First-principles data

Task: estimate the r²SCAN+U result for NdNiO₂ [P4/mmm, tetragonal].
Answer: density of states at the Fermi level 0.13 per eV per atom

Q: What does r²SCAN give for Sc₂PtCu [Fm3̄m, cubic]?
A: The plasma energy is 5.44 eV, the root-mean-square Fermi velocity is 5.76 ×10⁵ m/s and the ρ·λ is 9.81 ×10⁻¹⁶ Ω m².

Q: What does r²SCAN give for Cr₄Rh₅Ir₄ [I4/m, tetragonal]?
A: The maximum sphere-projected spin moment is 2.65 μ_B and the total energy of the lowest non-AM ordering minus that of the lowest AM ordering is -149 meV per magnetic atom.

Q: What does r²SCAN give for Mg₂Ni₂Ga₃ [C2/m, monoclinic]?
A: The elastic tensor component C46 is 3.0 GPa.

Task: estimate the r²SCAN result for MnAl2H5 [I4mm].
Answer: distance to the convex hull 72 meV/atom, energy of cohesion 2.81 eV/atom and calculated density 3.45 g/cm3

Q: What does r²SCAN give for Nb5Si2As [I4/mcm]?
A: The free-carrier plasma energy without interband screening is 4.55 eV, the lowest bare plasma energy over all polarisations is 4.41 eV, the lowest plasmon energy is 20.45 eV, the localized surface plasmon resonance quality factor −ε_1/ε_2 at 633 nm is 0.03, the total solar absorptance of an opaque surface is 40 % and the visible light transmittance of a 10 nm film is 26 %.

Q: What does r²SCAN give for Y₃RhGa₃ [C2/m, monoclinic]?
A: The EFG V_zz (Rh) is -7.26 ×10²¹ V/m² and the EFG asymmetry parameter η at the Rh site is 0.12.

Q: What does r²SCAN give for Sc₄Co₃Sb₄ [Pm, monoclinic]?
A: The ΔE_f is -0.72 eV/atom.

Task: estimate the r²SCAN result for Ca₂MgZnN [P4/mmm, tetragonal].
Answer: interband imaginary permittivity ε″ at 3 eV 9.0 and interband imaginary permittivity ε″ at 5 eV 3.4

Q: What does r²SCAN give for Sr₆AgZn₂ [C2/m, monoclinic]?
A: The magnetic moment per atom is 0.04 μ_B/atom.

Q: What does r²SCAN give for Rh2Te3 [R-3c]?
A: The interband imaginary permittivity ε″ at 0.5 eV is 26, the interband imaginary permittivity ε″ at 0.75 eV is 39, the interband imaginary permittivity ε″ at 1 eV is 28, the interband imaginary permittivity ε″ at 1.25 eV is 23, the interband imaginary permittivity ε″ at 1.5 eV is 21 and the interband imaginary permittivity ε″ at 2 eV is 20.

Q: What does r²SCAN give for Zr₂IrPd [P2₁/m, monoclinic]?
A: The shortest Zr–Ir bond length is 2.74 angstrom and the shortest Zr–Pd bond length is 2.78 angstrom.